Q: What does r²SCAN give for interstitial H near the a-SiO2/a-InGaZnO4 interface in structure model 2 (1.5 Å from interface 1 in a-SiO2, bonded to 1 O for q = +1 and to 1 O for q = -1) (remark: one site in one model; shallow levels aren't counted; its depth differs with its charge)?
A: The most stable charge state over the full E_F range of the a-InGaZnO4 bandgap is 1 e.